Computed values

formula	theory	remark	result
gallium nitride/amorphous Ti0.4Hf0.6O2 interface	r2SCAN with hybrid band edges	a learned potential made the glass; this method failed a lab check: barrier for electrons	conduction band offset ΔE_c (positive if lower in GaN) 1.258 eV
interface of calcium zirconate with Sr0.5Pb0.5Sn0.5Ti0.5O3, coherently strained to (001)-oriented CaZrO3	a dielectric-dependent hybrid + SOC	this method failed a lab check: barrier for electrons	conduction band offset ΔE_c (positive if lower in CaZrO3) -1.211 eV
4H-SiC/amorphous Mg0.8Ta0.2O1.3 interface	dielectric-dependent PBE0	a learned potential made the glass	theoretical electronic band gap of the insulating layer 6.138 eV
largely disordered Y3Ni on amorphous Al2O3 with 2 O/nm² between them	r2SCAN with HSE06 band edges	a learned potential made the glass; doubtful	Schottky barrier height for holes 5.07 eV